HfO2 in Pca21, W_{Hf} center, charge -2, spin 1, about C1 symmetry, nucleus: Hf with 7 O at 2.06 to 2.21 Å, 3.45 Å from the atom with the most spin
functional: HSE
remark: hardly checked against measurements for such a metal; this charge is never the stable one; the electron may be partly the host's own; the isotropic part lacks core polarization
smallest-magnitude principal value of the ¹⁷⁷Hf hyperfine tensor: 5.54 MHz
¹⁷⁷Hf principal hyperfine coupling constant (middle by magnitude): 5.97 MHz
¹⁷⁷Hf principal hyperfine coupling constant (largest in magnitude): 6.42 MHz

MgO in Fm-3m, Hf on Mg's site, charge 0, spin 1, about C2h symmetry, nucleus: Hf with 6 O at 2.19 to 2.22 Å, part of the defect and with the most spin
functional: HSE
remark: hardly checked against measurements for such a metal; the orbital term is left out, and may be large; the isotropic part lacks core polarization
smallest-magnitude principal value of the ¹⁷⁷Hf hyperfine tensor: -5.41 MHz
¹⁷⁷Hf principal hyperfine coupling constant (middle by magnitude): -18.6 MHz
¹⁷⁷Hf principal hyperfine coupling constant (largest in magnitude): -19.3 MHz

zircon-type HfSiO4, vanadium incorporated on the Hf sublattice, charge -2, spin 3/2, about C2v symmetry, nucleus: Hf with 8 O at 2.06 to 2.31 Å, 3.44 Å from the atom with the most spin, mean of 2 alike
functional: HSE
remark: hardly checked against measurements for such a metal; the isotropic part lacks core polarization
smallest-magnitude principal value of the ¹⁷⁷Hf hyperfine tensor: 1.79 MHz
¹⁷⁷Hf principal hyperfine coupling constant (middle by magnitude): 1.90 MHz
¹⁷⁷Hf principal hyperfine coupling constant (largest in magnitude): 2.14 MHz

ordered Hf0.5Zr0.5O2 in Pc, W_{Hf}–O_{i} pair, polar orthorhombic phase, Hf and Zr in alternate (001) planes, charge -2, spin 1, about C1 symmetry, nucleus: Hf with 7 O at 2.04 to 2.25 Å, 3.59 Å from the atom with the most spin
functional: HSE
remark: hardly checked against measurements for such a metal; the isotropic part lacks core polarization
smallest-magnitude principal value of the ¹⁷⁷Hf hyperfine tensor: 6.22 MHz
¹⁷⁷Hf principal hyperfine coupling constant (middle by magnitude): 6.47 MHz
¹⁷⁷Hf principal hyperfine coupling constant (largest in magnitude): 7.49 MHz

α-quartz SiO2 in P3221, Hf_{Si}–Cu_{i} pair, charge +2, spin 1/2, about C1 symmetry, nucleus: Hf with 4 O at 1.88 to 2.02 Å, part of the defect, 2.97 Å from the atom with the most spin
functional: HSE
remark: hardly checked against measurements for such a metal; the isotropic part lacks core polarization
smallest-magnitude principal value of the ¹⁷⁷Hf hyperfine tensor: -5.91 MHz
¹⁷⁷Hf principal hyperfine coupling constant (middle by magnitude): -7.01 MHz
¹⁷⁷Hf principal hyperfine coupling constant (largest in magnitude): -7.27 MHz